First-principles data

We ran HSE06 on a neutral Ge-on-Hf antisite (site 2 of 2) in Hf2TiGeO8 (P2) (36-atom cell, from the pure elements) (remark: doubtful: two programs disagree under PBEsol) and found that its formation enthalpy is 6.3 eV. When Pb4CdS5 (Immm) is calculated with PET-MAD-S 1.6 (machine-learned potential), the G_VRH is 18.35 GPa, the VRH Young's modulus is 49.76 GPa, the VRH Poisson's ratio is 0.356, the longitudinal wave velocity of the polycrystalline aggregate is 3.378 km/s, the transverse sound velocity vt of the polycrystalline aggregate is 1.597 km/s and the Debye temperature from elastic constants is 181.9 K. We ran HSE06 on Nb4B2SnAs (P-6m2) and found that its density of states within about 0.2 eV of the Fermi energy is 0.302 states/eV per atom. We ran LDA on PtSe (P42/m) (remark: doubtful: it includes the strain energy of another functional's geometry) and found that its ΔEf is -0.3 eV atom⁻¹. We ran HISS on the (110) surface of HfPd5In4 (P4/mmm) (4.7 Å film) and found that its density of states within about 0.2 eV of the Fermi energy is 0.419 states/eV per atom. When Sb_Bi in La4Bi2AsN2 (C2/m) (1 of 6 replaced) is calculated with PBEsol, the density of states within about 0.4 eV of the Fermi energy is 0.347 states/eV per atom. When the (11-20) surface of Au5In2Sb2 (P-3m1) (8.2 Å thick film) is calculated with r2SCAN+rVV10 (remark: doubtful: the cells may differ in a second way, such as a distortion that only some of them made, so their differences needn't come from the stated change), the vacuum work function is 4.4 eV. We ran optB86b-vdW on a film with its surfaces parallel to the (001) planes of ordered Sc0.5Al0.5N (roughly 8 Å in thickness, corresponding to a {100} face of the cubic parent) and found that its calculated smallest direct gap is 0.790 eV.